First-principles data

reaction Ir(CH2CHCHCH2)(Cp)* → Ir(CH2CHCHCH2)* + (Cp)* on Ir(211) precovered with 7.7 O per nm², 1.82 nm² of surface per periodic cell / rev-vdW-DF2 (remark: this method missed its lab check on clean surfaces' barriers; the barrier may be too high, as the path starts above the reactants' lowest state; DFT didn't follow the whole path) / E_a from the adsorbed reactant 1.82 eV / transition-state energy relative to the gas-phase reactant -0.51 eV
dissociation of adsorbed CO into C and O adatoms on Rh(211) with 5.6 preadsorbed C atoms per nm², 1.07 nm² of surface per periodic cell / r2SCAN+rVV10//rev-vdW-DF2 (remark: the same calculation in rev-vdW-DF2 missed its lab check on clean surfaces' barriers; the surface itself rearranges; the layer has a lower arrangement that the search missed; the layer rearranges into a lower form than its reference; the slab's lower magnetic state isn't used) / E_a from the adsorbed reactant 2.74 eV / reverse reaction barrier with respect to separately adsorbed products 1.62 eV
H transfer from adsorbed CH3C(CH3)NCH to the Ni/Si-terminated NiSi(010) surface (unit cell with b < a < c) to give CH3C(CH2)NCH* and H* / r2SCAN+rVV10//rev-vdW-DF2 (remark: the same calculation in rev-vdW-DF2 missed its lab check) / E_a from the adsorbed reactant 0.91 eV
CH3OH* → CH3O* + H* on Ru(0001) precovered with 1.3 dmpd nm⁻², 1.59 nm² cell, dmpd: 2,4-dimethylpentadienyl / RPBE//rev-vdW-DF2 / E_a from the adsorbed reactant 0.64 eV / reverse reaction barrier with respect to separately adsorbed products 1.06 eV